| Formula | Symmetry | Theory | Result |
|---|---|---|---|
| scandium oxide ScO | #59 | r²SCAN | line resistivity at 8 nm linewidth and 300 K (square cross-section, r2SCAN with any spin-orbit coupling correction) 48.7 μΩ·cm; Drude scattering time τ at 300 K 22.5 fs; electrical resistivity due to phonon scattering at 77 K in the Ziman approximation, using r2SCAN with any correction for spin-orbit interaction 2.90 μΩ·cm; Drude plasma frequency calculated with r2SCAN 2.30 eV; phonon-limited TCR at 300 K (r2SCAN, including any SOC correction) 0.442 % per K; ratio of worst-direction to best-direction resistivity in r2SCAN, after any SOC correction 3.83 |
| inverse perovskite Sc3AlN | - | r²SCAN | line resistivity at 8 nm linewidth and 300 K (square cross-section, r2SCAN with any spin-orbit coupling correction) 55.0 μΩ·cm; r2SCAN Drude scattering time τ of electrons at 300 K, including any SOC correction 22.6 fs; resistivity due to phonon scattering at 77 K, calculated with Ziman's formula 1.73 μΩ·cm; ωp (r2SCAN + SOC correction, if any) 3.10 eV; phonon-limited TCR at 300 K (r2SCAN, including any SOC correction) 0.418 % per K; ratio of worst-direction to best-direction resistivity in r2SCAN, after any SOC correction 1.00 |
| dysprosium phosphide Dy4P3 | #166 | r²SCAN | line resistivity at 8 nm linewidth and 300 K (square cross-section, r2SCAN with any spin-orbit coupling correction) 48.4 μΩ·cm; r2SCAN Drude scattering time τ of electrons at 300 K, including any SOC correction 26.3 fs; electrical resistivity due to phonon scattering at 77 K in the Ziman approximation, using r2SCAN with any correction for spin-orbit interaction 4.82 μΩ·cm; Drude plasma frequency calculated with r2SCAN 2.56 eV; phonon-limited TCR at 300 K (r2SCAN, including any SOC correction) 0.364 % per K; ratio of worst-direction to best-direction resistivity in r2SCAN, after any SOC correction 6.57 |
| thulium scandium sulfide Tm2Sc3S6 | #12 | r²SCAN | line resistivity at 8 nm linewidth and 300 K (square cross-section, r2SCAN with any spin-orbit coupling correction) 46.1 μΩ·cm; r2SCAN Drude scattering time τ of electrons at 300 K, including any SOC correction 9.4 fs; electrical resistivity due to phonon scattering at 77 K in the Ziman approximation, using r2SCAN with any correction for spin-orbit interaction 3.52 μΩ·cm; ωp (r2SCAN + SOC correction, if any) 4.32 eV; phonon-limited TCR at 300 K (r2SCAN, including any SOC correction) 0.379 % per K; ρ_max/ρ_min over crystal directions 1.37 |
| Ag6Zn7 intermetallic | #166 | r²SCAN | line resistivity at 8 nm linewidth and 300 K (square cross-section, r2SCAN with any spin-orbit coupling correction) 25.8 μΩ·cm; r2SCAN Drude scattering time τ of electrons at 300 K, including any SOC correction 12.7 fs; resistivity due to phonon scattering at 77 K, calculated with Ziman's formula 2.77 μΩ·cm; ωp (r2SCAN + SOC correction, if any) 5.27 eV; phonon-limited TCR at 300 K (r2SCAN, including any SOC correction) 0.348 % per K; ratio of worst-direction to best-direction resistivity in r2SCAN, after any SOC correction 1.54 |
| V4AlSiC2 | #187 | r²SCAN | line resistivity at 8 nm linewidth and 300 K (square cross-section, r2SCAN with any spin-orbit coupling correction) 22.4 μΩ·cm; r2SCAN Drude scattering time τ of electrons at 300 K, including any SOC correction 17.0 fs; electrical resistivity due to phonon scattering at 77 K in the Ziman approximation, using r2SCAN with any correction for spin-orbit interaction 1.42 μΩ·cm; ωp (r2SCAN + SOC correction, if any) 3.86 eV; phonon-limited TCR at 300 K (r2SCAN, including any SOC correction) 0.453 % per K; ρ_max/ρ_min over crystal directions 8.86 |
| Ba2Al3Si | Pmm2 | r²SCAN | line resistivity at 8 nm linewidth and 300 K (square cross-section, r2SCAN with any spin-orbit coupling correction) 96.3 μΩ·cm; Drude scattering time τ at 300 K 9.0 fs; electrical resistivity due to phonon scattering at 77 K in the Ziman approximation, using r2SCAN with any correction for spin-orbit interaction 15.30 μΩ·cm; Drude plasma frequency calculated with r2SCAN 2.47 eV; phonon-limited TCR at 300 K (r2SCAN, including any SOC correction) 0.362 % per K; ratio of worst-direction to best-direction resistivity in r2SCAN, after any SOC correction 1.77 |
| NaTl-type NaIn | - | r²SCAN | line resistivity at 8 nm linewidth and 300 K (square cross-section, r2SCAN with any spin-orbit coupling correction) 90.2 μΩ·cm; r2SCAN Drude scattering time τ of electrons at 300 K, including any SOC correction 21.1 fs; resistivity due to phonon scattering at 77 K, calculated with Ziman's formula 5.85 μΩ·cm; ωp (r2SCAN + SOC correction, if any) 2.90 eV; phonon-limited TCR at 300 K (r2SCAN, including any SOC correction) 0.343 % per K; ratio of worst-direction to best-direction resistivity in r2SCAN, after any SOC correction 1.00 |